Simulation summary

Compound & Symmetry & System & Theory & Remark & Result \\
\hline
lead fluoride sulfate (Pb$_{2}$(SO$_{4}$)F$_{2}$) & No. 15 & substitutional dysprosium impurity at the lead site & r²SCAN with HSE06 band edges & 4f levels left out & transition level above valence band (+1/-1) 4.04 eV; transition level below conduction band (+1/-1) 1.02 eV \\
RbTmP4O12 & P21/c & Tm vacancy & HSE06 hybrid DFT & further charges may be stable; 4f levels left out & transition level above valence band (-1/-2) 2.41 eV; transition level below conduction band (-1/-2) 5.17 eV; transition level above valence band (-2/-3) 2.62 eV; transition level below conduction band (-2/-3) 4.96 eV \\
monoclinic gallium oxide & - & nitrogen replacing oxygen adjacent to nitrogen replacing oxygen (N$_{O}$–N$_{O}$) & r2SCAN meta-GGA & - & transition level above valence band (+3/+2) 0.70 eV; transition level above valence band (+2/0) 0.99 eV; transition level above valence band (0/-2) 2.74 eV \\
beta-tellurium dioxide & Pbca, orthorhombic & interstitial copper (Cu$_{i}$) & r²SCAN+rVV10 with HSE06 band edges & further charges may be stable & transition level above valence band (+2/+1) 1.33 eV; transition level below conduction band (+2/+1) 1.97 eV; transition level above valence band (+1/-1) 2.76 eV; transition level below conduction band (+1/-1) 0.54 eV \\
ordered Ga$_{1.75}$Al$_{0.25}$O$_{3}$ & P$\bar{1}$, triclinic & fluorine replacing oxygen (F$_{O}$), Wyckoff position 2i (0.45, 0.22, 0.44) & r²SCAN with HSE06 band edges & - & transition level above valence band (+1/0) 4.34 eV; transition level below conduction band (+1/0) 0.03 eV \\
BaYAuS3 & Cmcm & S vacancy, site 8f at 0 0.37 0.55 & r²SCAN with HSE06 band edges & further charges may be stable; By its imaginary polar vibration the perfect crystal would distort at 0 K, and these numbers are for the undistorted form & transition level above valence band (+2/0) 0.60 eV; transition level below conduction band (+2/0) 1.89 eV \\
PaRbS$_{3}$ & Pm$\bar{3}$m, cubic & sulfur interstitial (S$_{i}$) & HSE06 hybrid DFT & further charges may be stable & transition level above valence band (0/-2) 1.71 eV; transition level below conduction band (0/-2) 0.42 eV \\
C$_{16}$H$_{13}$ClO$_{2}$S & P$\bar{1}$, triclinic & chlorine vacancy (V$_{Cl}$) & r²SCAN+rVV10 with HSE06 band edges & - & transition level above valence band (0/-1) 3.17 eV; transition level below conduction band (0/-1) 0.31 eV \\
AlCdSbTe & R3m, rhombohedral & tellurium-on-antimony antisite (Te$_{Sb}$) & HSE06 hybrid DFT & - & transition level above valence band (+1/0) 1.77 eV; transition level below conduction band (+1/0) 0.01 eV \\
As$_{4}$Mg$_{2}$SiSn & I$\bar{4}$, tetragonal & magnesium-on-tin antisite (Mg$_{Sn}$) & DD-RSH-CAM & further charges may be stable & transition level above valence band (-1/-2) 0.80 eV; transition level below conduction band (-1/-2) 1.27 eV \\
antifluorite dimagnesium carbide & - & aluminum replacing carbon (Al$_{C}$) & DD-RSH-CAM & - & transition level above valence band (+2/+1) 0.48 eV; transition level below conduction band (+2/+1) 1.06 eV; transition level above valence band (+1/0) 0.83 eV; transition level below conduction band (+1/0) 0.72 eV; transition level above valence band (0/-1) 1.12 eV; transition level below conduction band (0/-1) 0.43 eV \\
IrF3 & R-3c & F vacancy & DD-RSH-CAM & - & transition level above valence band (+1/0) 0.35 eV; transition level below conduction band (+1/0) 4.59 eV; transition level above valence band (0/-1) 2.26 eV; transition level below conduction band (0/-1) 2.68 eV \\
BeSe$_{4}$Zn$_{3}$ & P$\bar{4}$3m, cubic & aluminum replacing beryllium (Al$_{Be}$) & r²SCAN with HSE06 band edges & - & transition level above valence band (+1/0) 2.96 eV; transition level below conduction band (+1/0) 0.03 eV \\
polar orthorhombic hafnium oxide & Pca2$_{1}$, orthorhombic & titanium replacing hafnium adjacent to interstitial hydrogen (Ti$_{Hf}$–H$_{i}$) & PBE0 & - & transition level above valence band (+2/+1) 0.86 eV; transition level above valence band (+1/0) 3.77 eV; transition level above valence band (0/-2) 4.72 eV; transition level above valence band (-2/-3) 5.63 eV \\
Li$_{4}$O$_{5}$U & I4/m, tetragonal & tantalum replacing uranium (Ta$_{U}$) & DD-RSH-CAM & - & transition level above valence band (+1/-1) 2.04 eV; transition level below conduction band (+1/-1) 3.78 eV \\
ordered Mg$_{0.25}$Hg$_{0.75}$S & P$\bar{4}$3m, cubic & lithium replacing magnesium (Li$_{Mg}$) & HSE06 hybrid DFT & - & transition level above valence band (+1/-1) 0.52 eV; transition level below conduction band (+1/-1) 0.85 eV \\
Ga$_{2}$Ge$_{2}$O$_{8}$Sr & P2$_{1}$/c, monoclinic & gallium vacancy (V$_{Ga}$), 4e site (0.43, 0.08, 0.73) & r²SCAN with HSE06 band edges & further charges may be stable & transition level above valence band (-1/-3) 3.14 eV; transition level below conduction band (-1/-3) 2.01 eV \\
BeCdSe$_{2}$ & Pna2$_{1}$, orthorhombic & cadmium vacancy (V$_{Cd}$) & HSE06 hybrid DFT & - & transition level above valence band (-1/-2) 0.83 eV; transition level below conduction band (-1/-2) 1.99 eV \\
strontium peroxide & C2/c, monoclinic & strontium vacancy (V$_{Sr}$) & r²SCAN with HSE06 band edges & further charges may be stable & transition level above valence band (0/-1) 1.23 eV; transition level below conduction band (0/-1) 3.95 eV; transition level above valence band (-1/-2) 1.54 eV; transition level below conduction band (-1/-2) 3.63 eV \\
diamond cubic Si & Fd-3m & Bi on Si's site next to Pt on Si's site & r2SCAN meta-GGA & at or just beyond a band edge in HSE06 & transition level above valence band (+2/+1) -0.07 eV \\
α-alumina & - & oxygen interstitial (O$_{i}$) & HSE06 hybrid DFT & the host may rearrange around O_i(+2) & transition level above valence band (+2/+1) 0.10 eV; transition level below conduction band (+2/+1) 8.01 eV \\
ZrS2 & P63mc & interstitial S & HSE06 hybrid DFT & - & transition level above valence band (+2/0) 0.61 eV; transition level below conduction band (+2/0) 1.17 eV; transition level above valence band (0/-2) 1.74 eV; transition level below conduction band (0/-2) 0.04 eV \\
monoclinic zinc tungstate & - & zinc vacancy (V$_{Zn}$) & HSE06 hybrid DFT & - & transition level above valence band (+3/+2) 0.56 eV; transition level below conduction band (+3/+2) 3.83 eV \\
tetragonal rutile tin dioxide & - & aluminum replacing tin adjacent to indium replacing tin (Al$_{Sn}$–In$_{Sn}$) & r2SCAN meta-GGA & the host may rearrange around Al_Sn–In_Sn(+1) & transition level above valence band (+1/0) -0.38 eV \\